First-principles data

Task: estimate the N12 result for TiRuAl2 in Fm-3m (on the lattice of TiAgAl2).
Answer: calculated bandgap energy 0.00 eV

Task: estimate the HSE06+D3(BJ) result for monoclinic Cu₂VTeS₃ in Cm, #8 (-0.75% biaxial strain parallel to (001)).
Answer: calculated bandgap energy 0.00 eV